DFT results

Crystal & Symmetry & System & Method & Calculated electronic band gap of an unsupported layer [eV] \\
\hline
indium sulfide iodide & No. 59 & - & r2SCAN+rVV10 & 1.97 \\
Mo2SBr2 & Cmcm & - & r2SCAN+rVV10 & 1.22 \\
Sb$_2$O$_2$(SO$_4$) & No. 5 & orbitals: O S Sb & r2SCAN+D4 & 4.87 \\
indium oxyiodide & No. 59 & - & vdW-DF3-opt2 & 1.19 \\